{"compound": "sapphire (alumina)", "system": "Ga_Al-H_i pair, charge +1, atom: Al with 6 O at 1.78 to 2.17 Å, 2.1 Å from the defect", "method": "PBEsol ΔSCF on r2SCAN geometries", "remark": "such values missed their lab check, which had only other elements", "Al 2p XPS chemical shift relative to the defect-free host [eV]": 0.65}